Computed values

When a palladium substitutional on aluminum in α-Al2O3 in R-3c (charge -2, spin 1/2, about C1 symmetry, nucleus: O with 3 Al at 1.80 to 1.92 Å and 1 Pd at 2.30 Å, 2.3 Å from the atom with the most spin) is calculated with DD-PBE0 on HSE06 geometries (remark: the sign means little, as η is near 1), the nuclear quadrupole coupling constant of ¹⁷O is 2.27 MHz.

When a tin substitutional on silicon paired with sodium in an interstitial position in alpha-quartz SiO2 (charge 0, spin 1/2, about C1 symmetry, nucleus: O with 1 Si at 1.59 Å and 1 Sn at 1.99 Å, 1.99 Å from the atom with the most spin) is calculated with r2SCAN on HSE06 geometries, the nuclear quadrupole coupling constant of ¹⁷O is 3.90 MHz and the local spin population from Voronoi analysis is 0.167 electrons.

We ran r2SCAN on HSE06 geometries on W on Hf's site next to interstitial H in monoclinic HfO2 in P21/c (charge 0, spin 1/2, about C1 symmetry, nucleus: O with 1 H at 2.07 Å, 3 Hf at 2.09 to 2.26 Å and 1 W at 2.13 Å, 2.13 Å from the atom with the most spin) and found that its nuclear quadrupole coupling constant of ¹⁷O is -2.57 MHz and its local spin population from Voronoi analysis is 0.027 electrons.

When a magnesium substitutional on titanium paired with a magnesium substitutional on titanium in rutile (TiO2) (charge -1, spin 1/2, about C1 symmetry, nucleus: O with 3 Ti at 1.90 to 2.01 Å, 2.53 Å from the atom with the most spin) is calculated with DD-PBE0 on HSE06 geometries (remark: this charge is never the stable one; the sign means little, as η is near 1), the nuclear quadrupole coupling constant of ¹⁷O is 1.61 MHz.

When P on Si's site next to P on Si's site in HfSiO4 in I41/amd (charge -1, spin 1/2, about C1 symmetry, nucleus: O with 1 P at 1.74 Å and 2 Hf at 2.15 to 2.24 Å, 1.74 Å from the atom with the most spin) is calculated with r2SCAN on HSE06 geometries (remark: this charge is never the stable one), the nuclear quadrupole coupling constant of ¹⁷O is -5.63 MHz and the local spin population from Voronoi analysis is 0.070 electrons.

When a beryllium substitutional on gallium paired with an indium substitutional on gallium in monoclinic Ga2O3 (charge 0, spin 1/2, on the Ga site with 4 O at a mean 1.84 Å and the Ga site with 6 O at a mean 2.00 Å, about C1 symmetry, nucleus: O with 3 Ga at 1.85 to 1.94 Å, 2.77 Å from the atom with the most spin) is calculated with r2SCAN on HSE06 geometries, the nuclear quadrupole coupling constant of ¹⁷O is 6.71 MHz and the local spin population from Voronoi analysis is 0.022 electrons.

When a titanium substitutional on zirconium paired with the oxygen self-interstitial in m-ZrO2 (charge +1, spin 1/2, about C1 symmetry, nucleus: O with 1 O at 1.35 Å and 3 Zr at 2.20 to 2.78 Å, part of the defect and with the most spin) is calculated with PBEsol on HSE06 geometries (remark: the sign means little, as η is near 1), the nuclear quadrupole coupling constant of ¹⁷O is 12.1 MHz.

When a hafnium substitutional on lanthanum paired with a lanthanum-site vacancy in A-type La2O3 (charge +1, spin 1/2, about C1 symmetry, nucleus: O with 1 O at 1.33 Å and 5 La at 2.75 to 2.95 Å, 1.33 Å from the atom with the most spin) is calculated with DD-PBE0 on HSE06 geometries (remark: a lower, rearranged state exists; the sign means little, as η is near 1), the nuclear quadrupole coupling constant of ¹⁷O is -13.6 MHz.